ZnIr2Ge in Fm-3m by vdW-DF2 → volume 15.7 Å³/atom
Eu2H3F in P-3m1 by WC → net magnetic moment 2.33 μB/atom
Cs2Hg2S3 in C2/m by HSE06 → density 5.539 g/cm³, mean distance to the nearest neighbour 2.770 Å, lattice constant a 14.59 Å, lattice constant b 4.312 Å, lattice constant c 8.924 Å, β of the conventional cell 125.4 °
KNp2S6 in Immm by SevenNet-l3i5 (machine-learned potential) (remark: without LO-TO splitting) → highest zone-center phonon frequency 377 cm-1